Simulation summary

Compound	Case	Method	Remark	Result
HfB₂/β-Ga₂O₃(100)	-	r2SCAN with HSE06 band edges	this method failed its lab check	electron Schottky barrier 0.14 eV; hole Schottky barrier 4.05 eV
Zr3Si2 on Si(111), with segregated Be	-	r2SCAN	-	interface energy E_int 0.68 J m⁻²
film of Ag(001) on Pb-terminated tetragonal perovskite-type PbTiO₃(100)	-	r2SCAN+rVV10 with HSE06 band edges	-	electron Schottky barrier 1.35 eV
Pnma NiGe(001) on Pna21 MgSiN2(010)	-	r2SCAN+rVV10	this method failed a lab check: work of separation	work of separation 1.77 J m⁻²
GeI2 on HfSe3	-	r2SCAN+rVV10	-	interface binding energy 12.86 meV Å⁻²; interlayer separation 3.696 Å; interface dipole (ID) -0.01 eV
film of Au(001) on CuAl2-type W₂B(101)	-	r2SCAN+rVV10	-	work of separation 3.54 J m⁻²; W_adh (upper limit 2 × metal surface energy) 2.79 J m⁻²; angle of contact 0 °; interface spacing 1.96 Å
tetragonal Ba₂CaWO₆(112) with a cubic CdS(110) overlayer	-	r2SCAN+rVV10 with HSE06 band edges	-	VBO (CdS − Ba₂CaWO₆) 1.46 eV; CBO (CdS − Ba₂CaWO₆) -0.67 eV
crystalline Ta₃TiC₄ gate electrode on amorphous ZrO₂, with 4.5 interfacial O atoms per nm²	-	r2SCAN	a learned potential made the glass; this method failed its lab check	Φm,eff 3.743 eV
P63/mmc C(0001) on Ibam SiS2(100)	-	r2SCAN+rVV10	-	shortest interatomic distance across the interface 3.35 Å; dipole-induced potential shift at the interface -0.10 eV
VP/O-terminated diamond(111)	-	r2SCAN	-	interface energy E_int -4.62 J m⁻²
Ni₂P/6H-SiC(0001̄)	-	r2SCAN	-	interface energy E_int 1.42 J m⁻²
Mg₀.₀₆₂₅Cd₀.₁₂₅Zn₀.₈₁₂₅O/MgZnO (Mg fraction 0.375) heterojunction, coherently strained to (0001)-oriented ZnO	-	HSE06 + spin-orbit coupling	-	CBO (Mg₀.₃₇₅Zn₀.₆₂₅O − Mg₀.₀₆₂₅Cd₀.₁₂₅Zn₀.₈₁₂₅O) 0.764 eV; calculated energy gap of Mg₀.₀₆₂₅Cd₀.₁₂₅Zn₀.₈₁₂₅O 2.219 eV; calculated energy gap of Mg₀.₃₇₅Zn₀.₆₂₅O 3.341 eV
cubic PrMg(100)/tetragonal ZrO₂(001) Schottky contact	-	r2SCAN+rVV10 with HSE06 band edges	this method failed a lab check: a barrier's change between two metals on one substrate; 4f levels left out	electron Schottky barrier 0.65 eV; hole Schottky barrier 5.04 eV
CoNi gate electrode on amorphous SiO₂	-	r2SCAN	a learned potential made the glass	Φm,eff 4.252 eV; vacuum work function of the separated metal slab 4.443 eV; work of separation with slabs frozen at the interface geometry 0.701 J m⁻²
NiGe(101)/Ge(111) contact with Si dopant atoms on interfacial Ge sites	1.79×10¹⁴ per cm²	r2SCAN	an idealized interface; this method failed its lab check	solute energy measured from the principal interface site (substitutional for Ge, third NiGe atomic plane) 0.00 eV; energy at the Ge site in bulk NiGe relative to the main interface site -0.08 eV
PtSn/AlGaN₂(101̄0)	-	r2SCAN with HSE06 band edges	this method failed its lab check	electron Schottky barrier 2.21 eV; hole Schottky barrier 1.97 eV
hexagonal MoP(101̄0)/hexagonal Ba₄Ta₂O₉(101̄0)	-	r2SCAN+rVV10	-	shortest interatomic distance across the interface 3.23 Å; dipole-induced potential shift at the interface 1.53 eV
cubic Li(110)/hexagonal BaAgP(101̄0)	-	r2SCAN+rVV10	-	shortest interatomic distance across the interface 2.40 Å; dipole-induced potential shift at the interface 0.01 eV
P4/mmm TaRu(101) on Pnma BaSi2O5(100)	-	r2SCAN+rVV10	-	shortest interatomic distance across the interface 2.16 Å; dipole-induced potential shift at the interface 4.40 eV
film of Os(0001) on fluorite-type CeO₂(111)	-	r2SCAN+rVV10 with HSE06 band edges	-	electron Schottky barrier 0.84 eV
Al₀.₀₆₂₅Ga₀.₉₃₇₅P₀.₁₈₇₅Sb₀.₈₁₂₅/MgSe heterojunction, coherently strained to (110)-oriented AlP₀.₂₅Sb₀.₇₅	-	HSE06 + spin-orbit coupling	this method failed a lab check: barrier for electrons	CBO (MgSe − Al₀.₀₆₂₅Ga₀.₉₃₇₅P₀.₁₈₇₅Sb₀.₈₁₂₅) 0.175 eV
film of W(110) on Zr-terminated 211 MAX-type Zr₂SnC(0001)	-	r2SCAN+rVV10	-	work of separation 4.68 J m⁻²; W_adh (upper limit 2 × metal surface energy) 4.68 J m⁻²; angle of contact 79 °; interface spacing 2.56 Å
InP with an amorphous Be₀.₆Nd₀.₄O₁.₂ overlayer	-	r2SCAN	a learned potential made the glass; this method failed its lab check	gate dielectric density 5.232 g/cc; high-frequency dielectric constant of the insulator 3.547
film of Ta(110) on B-type pentoxide-type Ta₂O₅(110)	-	r2SCAN+rVV10	-	interface spacing 1.23 Å